Computed values

formula, symmetry, case, method, density of states within about 0.4 eV of the Fermi level [states/eV per atom]
Ti2CF2, -, 2D form, MS1, 0.322
SrPt4B, P6/mmm, "neutral V_Pt (6-fold site), 36-atom cell", HSE12s, 0.364